Computed values

Calculations on the reaction Ti-O + H2 → Ti-H + H-O of one molecule with one Ti-O bond in SrTiO3 in the amorphous state (at a representative 1.99 Å Ti–O bond, attacked Ti coordinated by 5 O, leaving O by 2 Ti and 2 Sr at 86°, 97° and 101° to the bond) with transition-state theory on r2SCAN+rVV10 (remark: not checked against measurements; a learned potential made the glass; other bonds change too; the search is unsure in glasses with a metal; reducing the cations instead may be far more favourable; rough, as the saddle's unstable mode wasn't resolved; no tunnelling or back reaction) yield a log10(r/s⁻¹) for the per-bond rate r at 400 °C and an equilibrium gas pressure of 1 bar of -7.5 and a log10(r/s⁻¹) for the per-bond rate r at 900 °C and an equilibrium gas pressure of 1 bar of -1.6.